First-principles data

formula  space group  system  theory  remark  result
CoMo2V3  #166  -  DFT (PBEsol)  -  density of electronic states g(E) within roughly 0.4 eV on either side of the Fermi level 1.300 states/eV per atom; Hill shear modulus 77.88 GPa; VRH-averaged elastic modulus E 211.0 GPa; C11 346.7 GPa; C12 175.8 GPa; C13 182.1 GPa
RuSc2Zn4  #129  -  DFT (PBEsol)  -  density of electronic states g(E) within roughly 0.4 eV on either side of the Fermi level 0.285 states/eV per atom; Hill shear modulus 63.68 GPa; VRH-averaged elastic modulus E 161.2 GPa; C11 192.4 GPa; C12 87.99 GPa; C13 67.85 GPa
BaAg2BiAs  P4/nmm  Rb substituting for Ba, 1 in 8  rev-vdW-DF2  -  density of electronic states g(E) within roughly 0.4 eV on either side of the Fermi level 0.298 states/eV per atom
Sr5Ga2Sn  Fmmm  neutral Ga vacancy, 32-atom cell  r2SCAN-L  -  density of electronic states g(E) within roughly 0.4 eV on either side of the Fermi level 0.784 states/eV per atom
CuHf2Ni5  #25  -  DFT (PBEsol)  -  density of electronic states g(E) within roughly 0.4 eV on either side of the Fermi level 0.546 states/eV per atom; enthalpy of mixing ΔH_mix from the Pmmn end members HfNi3 and HfCu3 -1.721 meV per atom
NbS3SeW  #6  neutral V_Nb defect, 36-atom supercell  rVV10  -  density of electronic states g(E) within roughly 0.4 eV on either side of the Fermi level 0.508 states/eV per atom
MgScZr  P4/nmm  neutral Zr-on-Sc antisite, 24-atom cell  DFT (PBEsol)  -  density of electronic states g(E) within roughly 0.4 eV on either side of the Fermi level 0.941 states/eV per atom
Ca4Cu  #114  Zn_Cu defect, dopant: Zn, 25%  DFT (r2SCAN)  -  density of electronic states g(E) within roughly 0.4 eV on either side of the Fermi level 0.875 states/eV per atom
AlCaCuZn  #160  neutral V_Zn defect, 32-atom supercell  rev-vdW-DF2  -  density of electronic states g(E) within roughly 0.4 eV on either side of the Fermi level 0.439 states/eV per atom
Y2IrNi3Ga4  P-4m2  neutral Ga vacancy (site 3 of 3), 30-atom cell  hybrid DFT (HSE06)  -  density of electronic states g(E) within roughly 0.4 eV on either side of the Fermi level 0.459 states/eV per atom
PdPt5  #123  -  hybrid DFT (HSE06)  -  density of electronic states g(E) within roughly 0.4 eV on either side of the Fermi level 1.235 states/eV per atom
ScPd2Ni  P4/mmm  neutral Pd-on-Sc antisite, 32-atom cell  HISS  doubtful: the cells may be in different spin or electronic states, so their differences needn't come from the stated change  density of electronic states g(E) within roughly 0.4 eV on either side of the Fermi level 0.196 states/eV per atom; spin polarisation in the vicinity of the Fermi level -20.17 %; total spin moment per cell 7.516 μB; maximum atom-resolved spin moment 0.976 μB
Al8Co4Sc  #139  neutral Co_Al defect (next to 6 Al and 4 Co), 26-atom supercell  DFT (r2SCAN)  -  density of electronic states g(E) within roughly 0.4 eV on either side of the Fermi level 0.737 states/eV per atom
ordered Hf2.5Ti1.5Ru  #1  -  DFT (PBEsol)  -  density of electronic states g(E) within roughly 0.4 eV on either side of the Fermi level 1.100 states/eV per atom; enthalpy of mixing ΔH_mix from the I4/m end members Ti4Ru and Hf4Ru 31.37 meV per atom
As2GaIn5N3P  #8  -  hybrid DFT (HSE06)  -  density of electronic states g(E) within roughly 0.4 eV on either side of the Fermi level 0.074 states/eV per atom
HfRh3Ge2  P63/mmc  neutral Hf-on-Rh antisite (14-fold site), 36-atom cell  r2SCAN+D3(BJ)  -  density of electronic states g(E) within roughly 0.4 eV on either side of the Fermi level 0.374 states/eV per atom
As4NiPdSr2  #6  Cu_Pd defect, 1 in every 4 substituted  HSE03  -  density of electronic states g(E) within roughly 0.4 eV on either side of the Fermi level 0.321 states/eV per atom
AgIn2Mg9  #123  neutral V_Ag defect, 48-atom supercell  DFT (r2SCAN)  -  density of electronic states g(E) within roughly 0.4 eV on either side of the Fermi level 0.387 states/eV per atom
PdNi3Ga3Al  R3  -  HISS  -  density of electronic states g(E) within roughly 0.4 eV on either side of the Fermi level 0.246 states/eV per atom
Mo2Ta  #164  W_Mo defect (next to 2 Mo and 6 Ta), 1 in every 24 substituted  DFT (r2SCAN)  -  density of electronic states g(E) within roughly 0.4 eV on either side of the Fermi level 0.519 states/eV per atom
Ti2IrSi2  C2/m  Mn substituting for Ir, 1 in 6  DFT (r2SCAN)  -  density of electronic states g(E) within roughly 0.4 eV on either side of the Fermi level 0.600 states/eV per atom
Ti3C2As  P63/mmc  -  hybrid DFT (HSE06)  -  density of electronic states g(E) within roughly 0.4 eV on either side of the Fermi level 0.357 states/eV per atom
Co2NbPt  #123  neutral Nb_Pt defect, 32-atom supercell  r2SCAN+rVV10  -  density of electronic states g(E) within roughly 0.4 eV on either side of the Fermi level 0.506 states/eV per atom; spin polarisation in the vicinity of the Fermi level -15.78 %; total spin moment per cell 10.19 μB; maximum atom-resolved spin moment 0.946 μB
Pt4S2Se3Te3  #6  -  rMS-RPBEl  -  density of electronic states g(E) within roughly 0.4 eV on either side of the Fermi level 0.281 states/eV per atom